Q: What does r2SCAN+rVV10 give for a palladium-on-nickel substitution (site 2 of 2) in Co7Ni2Cu (space group P3m1) (25% Pd)?
A: The average DOS within approximately ±0.4 eV of the Fermi level is 0.716 states/eV per atom, the spin polarisation near the Fermi level is -62.05 %, the net μ_spin per cell is 27.45 μB and the largest atomic spin magnetic moment is 1.941 μB.

Task: estimate the r2SCAN result for a neutral oxygen interstitial in Sr2Au2Al (space group Fdd2) (30-atom cell).
Answer: average DOS within approximately ±0.4 eV of the Fermi level 0.482 states/eV per atom

Q: What does PBEsol give for a nickel-on-cobalt substitution (site 3 of 3) in RuCo5Al6 (space group Cmmm) (20% Ni)?
A: The average DOS within approximately ±0.4 eV of the Fermi level is 0.425 states/eV per atom.

Q: What does LDA give for a platinum-on-silicon substitution (site 3 of 3) in β′-Mg9Si5 (1 in 10)?
A: The average DOS within approximately ±0.4 eV of the Fermi level is 0.255 states/eV per atom.

Q: What does r2SCAN+rVV10 give for neutral nickel on the copper site in Ru2NiCuAl2 (space group P4mm) (24-atom cell)?
A: The average DOS within approximately ±0.4 eV of the Fermi level is 0.875 states/eV per atom.

Q: What does r2SCAN+SOC give for a neutral vacant palladium site (14-fold site) in YPd4Al3 (space group R-3m) (32-atom cell)?
A: The average DOS within approximately ±0.4 eV of the Fermi level is 0.389 states/eV per atom.

Q: What does r2SCAN give for Mo3PtSeS3Te4 (space group R3m)?
A: The average DOS within approximately ±0.4 eV of the Fermi level is 0.316 states/eV per atom and the mixing enthalpy with respect to R3m Mo3PtS4Te4 and R3m Mo3PtSe4Te4 is 10.05 meV atom⁻¹.

Q: What does r2SCAN give for a gallium-on-indium substitution in Sc3Ni8In (space group R3m) (1 in 4)?
A: The average DOS within approximately ±0.4 eV of the Fermi level is 0.793 states/eV per atom.

Task: estimate the HSE06 result for a freestanding sheet of CoPtSe4.
Answer: average DOS within approximately ±0.4 eV of the Fermi level 0.389 states/eV per atom

Q: What does HSE12 give for Hf substituting for Mo in MoP (space group P3m1) (1 in 18)?
A: The average DOS within approximately ±0.4 eV of the Fermi level is 0.318 states/eV per atom.

Q: What does r2SCAN+D3(BJ) give for Zr3SOSe3Te (space group Cm)?
A: The average DOS within approximately ±0.4 eV of the Fermi level is 0.136 states/eV per atom.

Q: What does r2SCAN give for Pt6NbAl8 (space group Cm) (middle pair)?
A: The average DOS within approximately ±0.4 eV of the Fermi level is 0.269 states/eV per atom and the pair binding energy (negative = bound) is -0.845 eV.